## OH-terminated amorphous Ta2O5 (4.7 OH nm⁻²), inhibitor layer of acetylacetone (enol) (bound by Hacac + OH* → C5H7O2* + H2O), 1.27 nm² cell, 0.8 molecules per nm²
r2SCAN+rVV10 results
remark: one patch of a glass that a learned potential made; the slab has a lower form
mean O-Ta bond length to the surface: 2.07 angstrom
mean Q_Bader of a molecule's largest adsorbed fragment: -0.59 e
shift in the slab cell's dipole moment on inhibitor coverage, relative to the uninhibited surface (positive end towards vacuum counted as positive): 0.30 e Å